Calculated properties

With PBEsol, we obtain for ordered Cs0.25Rb0.75AsO2 (space group Pm, No. 6) an energy of mixing from RbAsO2 and CsAsO2 in the Pbcm structure of 3.664 meV/atom.